DFT results

compound  theory  remark  result
amorphous Sb13Te87  r²SCAN with HSE06's shift  a learned potential made the glass  refractive index at 1550 nm 4.978
amorphous GeO2–Ta2O5 (91.9 mol% GeO2, 8.1 mol% Ta2O5)  r²SCAN with HSE06's shift  a learned potential made the glass  calculated Tauc gap 4.97 eV; refractive index at 633 nm 1.735
amorphous Ge44P14Te24Se18 (at.%)  r²SCAN with HSE06's shift  a learned potential made the glass  refractive index at 1550 nm 4.358
amorphous Nb2O5–Al2O3–HfO2 (27.7 mol% Nb2O5, 26.2 mol% Al2O3, 46.2 mol% HfO2)  r²SCAN+rVV10  a learned potential made the glass  density 5.688 g/cm³; Young's modulus 113 GPa; mean coordination of the cations 5.55; mean bond length 1.975 Å; formation energy -3.21 eV/atom
amorphous Al2O3–MgO–Y2O3 (56.5 mol% Al2O3, 38.7 mol% MgO, 4.8 mol% Y2O3)  r²SCAN  a learned potential made the glass  static dielectric constant 9.27
amorphous N53Si42O5 at 2.909 g/cm³  r²SCAN  a learned potential made the glass  static dielectric constant 8.44
amorphous Si0.89Mg0.06B0.05O0.98N0.62  r²SCAN  a learned potential made the glass  static dielectric constant 6.56
amorphous Si0.89Zr0.11O0.33N1.11  r²SCAN+rVV10  a learned potential made the glass  density 3.269 g/cm³; Young's modulus 202 GPa; mean coordination of the cations 4.23; mean bond length 1.794 Å; formation energy -1.51 eV/atom
amorphous B64Si36 oxide  r²SCAN+rVV10  a learned potential made the glass  density 2.002 g/cm³; Young's modulus 31.7 GPa; mean coordination of the cations 3.36; mean bond length 1.475 Å; formation energy -2.70 eV/atom
amorphous Al66Ta21Hf13 oxide  r²SCAN  a learned potential made the glass  static dielectric constant 12.1
amorphous Ga11Ge25Sb13Te51 (at.%)  HSE06  a learned potential made the glass  calculated gap without tail states 1.31 eV
amorphous SiO2–ZnO (66 mol% SiO2, 34 mol% ZnO)  r²SCAN with HSE06's shift  a learned potential made the glass  calculated Tauc gap 4.55 eV; refractive index at 633 nm 1.570
amorphous B53Al47 oxide  r²SCAN  a learned potential made the glass  static dielectric constant 5.63
amorphous SnO2–Ga2O3–ZnO (83.3 mol% SnO2, 11.1 mol% Ga2O3, 5.6 mol% ZnO)  r²SCAN  a learned potential made the glass  static dielectric constant 14.1
amorphous La2O3–Nb2O5 (88 mol% La2O3, 12 mol% Nb2O5)  r²SCAN with HSE06's shift  a learned potential made the glass  calculated Tauc gap 4.64 eV; refractive index at 633 nm 2.101
amorphous Ge25As14Se61 (at.%)  r²SCAN with HSE06's shift  a learned potential made the glass  refractive index at 1550 nm 2.646
amorphous Zr47La28Al25 oxynitride with 35% N  r²SCAN  a learned potential made the glass  static dielectric constant 23.1
amorphous Y2O3–Nb2O5–ZrO2 (35.7 mol% Y2O3, 23 mol% Nb2O5, 41.3 mol% ZrO2)  r²SCAN+rVV10  a learned potential made the glass  density 5.145 g/cm³; Young's modulus 115 GPa; mean coordination of the cations 6.36; mean bond length 2.173 Å; formation energy -3.52 eV/atom
amorphous Si38C36O6H20 (at.%, mass density 2.075 g cm⁻³)  r²SCAN+rVV10  a learned potential made the glass  Young's modulus 126 GPa; mean bond length 1.893 Å; formation energy -0.155 eV/atom; pressure -6.2 GPa
amorphous B43K26Si22Al9 oxide  r²SCAN+rVV10  a learned potential made the glass  mean bond length 2.097 Å; formation energy -2.68 eV/atom
amorphous Si0.65Sc0.29Y0.06O1.67N0.11  r²SCAN  a learned potential made the glass  formation energy -3.028 eV/atom
amorphous ZrO2–Ta2O5 (68.4 mol% ZrO2, 31.6 mol% Ta2O5)  r²SCAN with HSE06's shift  a learned potential made the glass  calculated Tauc gap 4.87 eV; refractive index at 633 nm 2.167
amorphous Hf0.77Al0.15Zr0.08O1.35N0.38  r²SCAN  a learned potential made the glass  static dielectric constant 20.4
amorphous C14H50N13Si23 (mass density 1.844 g cm⁻³)  r²SCAN with HSE06's shift  a learned potential made the glass; this method failed a lab check: refractive index  refractive index at 633 nm 1.886
amorphous In2O3–SnO2–ZnO–WO3 (25 mol% In2O3, 28.7 mol% SnO2, 28.7 mol% ZnO, 17.5 mol% WO3)  r²SCAN  a learned potential made the glass  static dielectric constant 15.2
amorphous Bi2O3–Al2O3–TeO2 (40.4 mol% Bi2O3, 35.1 mol% Al2O3, 24.6 mol% TeO2)  r²SCAN with HSE06's shift  a learned potential made the glass  calculated Tauc gap 3.56 eV; refractive index at 633 nm 2.140
amorphous SnO2-In2O3-Ga2O3 (molar ratio 62.1:26.9:11)  r²SCAN with HSE06's shift  a learned potential made the glass  refractive index at 633 nm 2.060
amorphous HfO2–Nb2O5–La2O3 (69.3 mol% HfO2, 16.3 mol% Nb2O5, 14.4 mol% La2O3)  r²SCAN  a learned potential made the glass  static dielectric constant 21.0
amorphous HfO2–SrO (58 mol% HfO2, 42 mol% SrO)  r²SCAN  a learned potential made the glass  static dielectric constant 15.2
amorphous SiO2–GeO2–Al2O3 (76.3 mol% SiO2, 16.1 mol% GeO2, 7.5 mol% Al2O3)  r²SCAN with HSE06's shift  a learned potential made the glass  calculated Tauc gap 5.73 eV; refractive index at 633 nm 1.498
amorphous Fe72Zr12B16 (at.%)  r²SCAN  a learned potential made the glass  density 7.274 g/cm³; mean coordination 12.2; mean bond length 2.573 Å; formation energy 0.00287 eV/atom
amorphous HfO2-TiO2 (molar ratio 88:12)  r²SCAN  a learned potential made the glass  static dielectric constant 21.4